Computed values

## Y3Mg8Ca (space group P3m1), neutral point defect C_i, 36-atom supercell
DFT-HSE06 results
near-Fermi-level density of states (DOS, window half-width ≈ 0.4 eV): 0.647 states/eV per atom

## gamma-Ti3O5, point defect Rh_Ti (site 1 of 2), 1/12 substitution
MGGAC results
near-Fermi-level density of states (DOS, window half-width ≈ 0.4 eV): 0.554 states/eV per atom

## La2Ni3Ga2 (space group P21/m), Al substituting for Ga, 1 in 8
DFT-r2SCAN results
near-Fermi-level density of states (DOS, window half-width ≈ 0.4 eV): 0.652 states/eV per atom

## Al5Ag7Y (space group C2)
v2-sregTM results
near-Fermi-level density of states (DOS, window half-width ≈ 0.4 eV): 0.294 states/eV per atom

## Co2LaSiP (space group I4mm), point defect Se_P, 1/5 substitution
DFT-HSE06 results
near-Fermi-level density of states (DOS, window half-width ≈ 0.4 eV): 0.349 states/eV per atom
spin polarisation near the Fermi level: -9.32 %
cell spin magnetic moment: 10.19 μB
largest on-site spin moment: 1.264 μB

## AuZr3C (space group Cmcm), neutral point defect H_i, 30-atom supercell
DFT-HSE06 results
near-Fermi-level density of states (DOS, window half-width ≈ 0.4 eV): 0.446 states/eV per atom

## IrSr6Ba8 (space group R-3)
mBEEF results
near-Fermi-level density of states (DOS, window half-width ≈ 0.4 eV): 1.180 states/eV per atom

## Al8C3N4 (space group R-3m)
r²SCAN+SOC results
near-Fermi-level density of states (DOS, window half-width ≈ 0.4 eV): 0.083 states/eV per atom

## 6R-TaSe2 (space group R3m), Te substituting for Ta (site 2 of 2), 1 in 8
optPBE-vdW results
near-Fermi-level density of states (DOS, window half-width ≈ 0.4 eV): 0.495 states/eV per atom

## Hf2S (space group P63/mmc)
DFT (LDA) results
near-Fermi-level density of states (DOS, window half-width ≈ 0.4 eV): 0.474 states/eV per atom

## Al9Ir2Ca (space group P6/mmm), point defect Cu_Ir, doped with 25% copper
DFT-PBEsol results
near-Fermi-level density of states (DOS, window half-width ≈ 0.4 eV): 0.269 states/eV per atom

## CuNiLi2O4 (space group P2/m), point defect Ag_Ni, 1/4 substitution
DFT-HSE06 results
near-Fermi-level density of states (DOS, window half-width ≈ 0.4 eV): 0.116 states/eV per atom

## Zn4CaSi3 (space group P4/mmm), neutral point defect Si_i, 32-atom supercell
MVS results
near-Fermi-level density of states (DOS, window half-width ≈ 0.4 eV): 0.183 states/eV per atom

## Sn2CuAu (space group P-1)
DFT-HSE06 results
near-Fermi-level density of states (DOS, window half-width ≈ 0.4 eV): 0.315 states/eV per atom

## AlNiS2 (space group I-42d), point defect Pt_Ni, doped with 25% platinum
optB86b-vdW results
near-Fermi-level density of states (DOS, window half-width ≈ 0.4 eV): 0.500 states/eV per atom
spin polarisation near the Fermi level: -44.14 %
cell spin magnetic moment: 3.391 μB
largest on-site spin moment: 0.796 μB

## ZrS (space group P4/nmm), point defect Mg_Zr, doped with 25% magnesium
DFT-PBEsol results
near-Fermi-level density of states (DOS, window half-width ≈ 0.4 eV): 0.354 states/eV per atom